Computed values

## trigonal Pt2LaSrAs2 (space group P-3m1, trigonal)
r²SCAN results
reflectivity for light of wavelength 450 nm: 31 %
reflectivity for light of wavelength 550 nm: 36 %
reflectivity for light of wavelength 633 nm: 43 %
reflectivity for light of wavelength 650 nm: 44 %

## ScNi5Ge2 (space group Immm)
r²SCAN results
reflectivity for light of wavelength 450 nm: 50 %
reflectivity for light of wavelength 550 nm: 54 %
reflectivity for light of wavelength 633 nm: 61 %
reflectivity for light of wavelength 650 nm: 63 %

## hexagonal Ga2Cu3Y (space group P63/mmc, hexagonal)
r²SCAN results
reflectivity for light of wavelength 450 nm: 41 %
reflectivity for light of wavelength 550 nm: 61 %
reflectivity for light of wavelength 633 nm: 63 %
reflectivity for light of wavelength 650 nm: 63 %

## tetragonal Ni2SrSb2 (space group P4/nmm, tetragonal)
r²SCAN results
reflectivity for light of wavelength 450 nm: 31 %
reflectivity for light of wavelength 550 nm: 36 %
reflectivity for light of wavelength 633 nm: 45 %
reflectivity for light of wavelength 650 nm: 47 %